First-principles data

## MoO2Br2* + SiH3* → MoO2Br* + SiH3Br* on Mo/Si-terminated t-MoSi2(110)
RPBE//rev-vdW-DF2 results
remark: close to its periodic image, so may depend on the cell's size
activation barrier from the separately adsorbed reactants: 0.59 eV